{"compound": "wurtzite Al0.75Sc0.25N with Hf on 6.25% of the cation sites and compensating vacancies on 2.08% of the cation sites", "system": "(0001) film at -2% biaxial strain, one quasi-random Al32Sc12Hf3N48 cell", "method": "r2SCAN+rVV10", "mean net Bader charge of Al [e]": 2.50, "mean net Bader charge of Sc [e]": 1.88, "mean net Bader charge of Hf [e]": 2.35, "mean net Bader charge of N [e]": -2.28}
{"compound": "In-substituted wurtzite AlN (16.7% cation-site substitution)", "system": "(0001) film, equibiaxial strain +1%, one SQS realization, cell contents Al₄₀In₈N₄₈", "method": "r2SCAN+rVV10", "mean net Bader charge of Al [e]": 2.50, "mean net Bader charge of In [e]": 1.55, "mean net Bader charge of N [e]": -2.34}
{"compound": "(Mg, Si)-codoped AlN in the rocksalt structure (4.17% and 4.17% of cation sites, respectively)", "system": "stress-free, Al₄₄Mg₂Si₂N₄₈ SQS supercell, one configuration", "method": "r2SCAN+rVV10", "mean net Bader charge of Al [e]": 2.54, "mean net Bader charge of Si [e]": 3.15, "mean net Bader charge of Mg [e]": 1.71, "mean net Bader charge of N [e]": -2.54}
{"compound": "layered hexagonal AlN co-doped with 16.7 cat% Zn and 16.7 cat% Si, held flat", "system": "stress-free, Al₃₂Zn₈Si₈N₄₈ SQS supercell, one configuration", "method": "r2SCAN+rVV10", "mean net Bader charge of Al [e]": 2.52, "mean net Bader charge of Zn [e]": 1.16, "mean net Bader charge of Si [e]": 3.15, "mean net Bader charge of N [e]": -2.40}
{"compound": "a random wurtzite Al0.833Y0.167N alloy", "method": "r2SCAN", "mean Bader charge per Al atom [e]": 2.49, "mean Bader charge per Y atom [e]": 1.97, "mean Bader charge per N atom [e]": -2.40}
{"compound": "AlN (wurtzite), Mg content 16.7% and Si content 16.7% of cation sites", "system": "(0001) film, equibiaxial strain -2%, one SQS realization, cell contents Al₃₂Mg₈Si₈N₄₈", "method": "r2SCAN+rVV10", "mean net Bader charge of Al [e]": 2.50, "mean net Bader charge of Mg [e]": 1.69, "mean net Bader charge of Si [e]": 3.16, "mean net Bader charge of N [e]": -2.48}
{"compound": "sphalerite-structure AlN:(Mg,Si) with 8.33 at.% Mg and 8.33 at.% Si relative to all cations", "system": "stress-free, Al₄₀Mg₄Si₄N₄₈ SQS supercell, one configuration", "method": "r2SCAN+rVV10", "mean net Bader charge of Al [e]": 2.49, "mean net Bader charge of Si [e]": 3.13, "mean net Bader charge of Mg [e]": 1.69, "mean net Bader charge of N [e]": -2.48}
{"compound": "Al₀.₆₇Sc₀.₃₃N (wurtzite), Mg content 2.08% and Ti content 2.08% of cation sites", "system": "stress-free, Al₃₀Sc₁₆TiMgN₄₈ SQS supercell, one configuration", "method": "r2SCAN+rVV10", "mean net Bader charge of Al [e]": 2.49, "mean net Bader charge of Sc [e]": 1.88, "mean net Bader charge of Mg [e]": 1.69, "mean net Bader charge of Ti [e]": 2.05, "mean net Bader charge of N [e]": -2.26}